First-principles data

* Nb2TiMoC4 [I-4m2], Hf substituting for Mo, 1 in 4: r²SCAN+rVV10 ΔE_sub -2.50 eV
* CuAl2-type AgIn₂, copper dopant on a silver site, 1 in every 8 substituted: MACE-MPA-0 (machine-learned potential) ΔE_sub 0.17 eV
* tetragonal Al₃Ga₄InP₈ [P-42m, tetragonal], sulfur dopant on a phosphorus site (next to 1 Al, 2 Ga and 1 In), 1 in every 16 substituted: DFT (PBEsol) ΔE_sub 0.23 eV
* cubic MgNi₂ [Fd-3m, cubic], cobalt dopant on a nickel site, 1 in every 16 substituted: r2SCAN meta-GGA (remark: doubtful) ΔE_sub 0.35 eV
* tetragonal PtRh₂S₄ [I4₁/amd, tetragonal], arsenic dopant on a sulfur site, 1 in every 16 substituted: DFT-LDA (remark: doubtful: it includes the strain energy of another functional's geometry) ΔE_sub 1.05 eV
* triclinic FrSnTe₃ [P-1, triclinic], bismuth dopant on a tin site, 1 in every 6 substituted: r2SCAN meta-GGA ΔE_sub 0.81 eV
* rhombohedral As₃La₈PtTe₄ [R-3m, rhombohedral], selenium dopant on a tellurium site (site 1 of 2), 1 in every 8 substituted: DFT (PBEsol) ΔE_sub -0.57 eV
* SrCo2C2 [I4/mmm], Mn substituting for Co, 1 in 10: PET-OMat-S (machine-learned potential) ΔE_sub -0.41 eV
* orthorhombic CuO₂Sr, silver dopant on a strontium site, 1 in every 8 substituted: r2SCAN meta-GGA ΔE_sub 5.70 eV
* orthorhombic BaCuLaSe₃ [Pnma, orthorhombic], strontium dopant on a lanthanum site, 1 in every 8 substituted: PBEsol+D3(BJ) (remark: doubtful: it includes the strain energy of another functional's geometry) ΔE_sub 1.41 eV
* trigonal CuSc₃Si₂Zn₃ [P31m, trigonal], gallium dopant on a silicon site, 1 in every 6 substituted: r²SCAN+rVV10+SOC (remark: doubtful: it includes the strain energy of another functional's geometry) ΔE_sub 0.30 eV
* HP2-S₂Si, tungsten dopant on a silicon site (site 1 of 3), 1 in every 12 substituted: DFT (PBEsol) ΔE_sub 2.51 eV
* SrPd3CuB [P6/mmm], In substituting for Pd, 1 in 18: r²SCAN+rVV10 (remark: doubtful: it includes the strain energy of another functional's geometry) ΔE_sub 1.33 eV
* rhombohedral CoF₆Li₂Na [R3, rhombohedral], zinc dopant on a lithium site (6-fold site), 1 in every 8 substituted: DFT (PBEsol) (remark: doubtful) ΔE_sub 0.61 eV
* monoclinic Ti [C2/m, monoclinic], tantalum on a lattice site (site 1 of 2), 1 in every 36 substituted: optB88-vdW (remark: doubtful: it includes the strain energy of another functional's geometry) ΔE_sub 0.22 eV
* beta-CNb₂, silicon dopant on a niobium site, 1 in every 18 substituted: DFT (PBEsol) ΔE_sub 2.48 eV